DFT results

Compound  System  Theory  Remark  (+2/+1) charge transition level above the VBM of amorphous InGaZnO4 [eV]
an O vacancy near the interface of amorphous SiO2 on amorphous InGaZnO4 (model 2)  3.2 Å into the amorphous InGaZnO4 from interface 1  HSE06 hybrid DFT  one site in one model; one charge is only metastable; the defect moves or rebonds away from this site; an unsure charge correction; a lower structure may be missing; this method missed its lab check  4.23